Calculations on intermetallic Ca3Mg2In9 (space group No. 71) with r²SCAN yield an average QTAIM charge of Ca of 1.37 e, an average QTAIM charge of Mg of 1.42 e and an average QTAIM charge of In of -0.77 e.
With r²SCAN, we obtain for Y3Zn2Si4 (yttrium zinc silicide) (space group No. 12) a real part ε1 of the complex permittivity for 633 nm light of 2.8 and an imaginary part of the dielectric constant at a wavelength of 633 nm of 25.
Calculations on intermetallic TaNbMo2 (space group No. 225) with r²SCAN yield an interband ε2 at 0.5 eV of 49, an interband ε2 at 0.75 eV of 32, an interband ε2 at 1 eV of 28, an interband ε2 at 1.25 eV of 27, an interband ε2 at 1.5 eV of 23 and an interband ε2 at 2 eV of 17.
Calculations on Ba6PuO8 (barium plutonium oxide) (space group No. 225) with r²SCAN yield an E_hull of 27 meV per atom, a cohesive energy of 5.47 eV atom⁻¹, a density of 6.15 g/cm^3 and a formation energy per atom including spin-orbit coupling of -2.944 eV atom⁻¹.
With r²SCAN, we obtain for SnNb5Se8 (space group C2/m) an atomic volume of 21.0 Å3/atom.
With r²SCAN+rVV10, we obtain for Br2 H1 Sc1 (space group No. 194) an electron effective mass in the ab plane of 2.5 m_e and a c-axis electron effective mass of 1.1 m_e.
With r²SCAN, we obtain for Ca3Cu2Si3 (calcium copper silicide) (space group No. 63) a ρλ along the worst axis of 53.7 ×10⁻¹⁶ Ω m².
With r²SCAN, we obtain for intermetallic HfTaSn (space group No. 139) (remark: metallic, and in good metals electrons carry most of the heat) a ratio of bulk modulus to shear modulus of 3.58, a speed of sound (longitudinal) of 3.91 km s⁻¹, a transverse elastic wave velocity vt of 1.76 km s⁻¹, a Debye velocity of 1.99 km s⁻¹, a Debye temperature of 215 K and a minimal lattice thermal conductivity (k_min) of 0.55 W/m-K.
Calculations on NaInTiCl6 (sodium indium titanium chloride) (space group No. 149) with r²SCAN+U+rVV10 yield an average QTAIM charge of Na of 0.88 e, an average QTAIM charge of In of 0.91 e, an average QTAIM charge of Ti of 2.14 e and an average QTAIM charge of Cl of -0.66 e.
Calculations on Sb1 Te5 Y5 (space group No. 12) with r²SCAN+rVV10 yield an interband ε2 at 3 eV of 7.8 and an interband ε2 at 5 eV of 8.7.
With r²SCAN, we obtain for intermetallic MgMn2Pd9 (space group No. 123) a PDOS(EF) of manganese 3d orbitals per eV per atom of Mn of 0.22 and a PDOS(EF) of palladium 4d orbitals per eV per atom of Pd of 0.90.
With r²SCAN, we obtain for intermetallic Nb3WMo2 (space group No. 74) a niobium 4d occupation number per atom of 4.2, a mean energy of the filled niobium 4d states measured from the Fermi level of -2.11 eV, a tungsten 5d occupation number per atom of 4.9, a mean energy of the filled tungsten 5d states measured from the Fermi level of -2.05 eV, a molybdenum 4d occupation number per atom of 5.3 and a mean energy of the filled molybdenum 4d states measured from the Fermi level of -1.98 eV.
With r²SCAN+U, we obtain for Sr3Hf2VO9 (strontium hafnium vanadium oxide) (space group No. 12) an EFG tensor eigenvalue Vzz for Hf of 8.09 ×10²¹ V/m², a Hf-site field-gradient asymmetry parameter of 0.22, an abs(CQ) for Hf of 660 MHz, a highest Hf NQR frequency of 141 MHz, an EFG tensor eigenvalue Vzz for V of 3.53 ×10²¹ V/m² and a V-site field-gradient asymmetry parameter of 0.00.
Calculations on intermetallic ZrTl (space group No. 123) with r²SCAN yield a mean imaginary part of the interband dielectric function from 800 to 2500 nm of 17.
With r²SCAN+U, we obtain for RbCaNpCl6 (space group P-31c) a net magnetic moment μ of 0.44 Bohr magnetons per atom.
Calculations on Sc3Zr3RhTe2 (scandium zirconium rhodium telluride) (space group No. 189) with r²SCAN yield a real part ε1 of the complex permittivity for 633 nm light of -0.14 and an imaginary part of the dielectric constant at a wavelength of 633 nm of 15.